Fe7Al2 in P-3m1 was studied in PET-OMat-S (machine-learned potential), where its heat of formation equals -0.19 eV atom⁻¹.